Calculated properties

With DFT-PBEsol, we obtain for BAlN2 (C2) an average distance from the B site to its 3 nearest neighbors of 1.488 angstrom.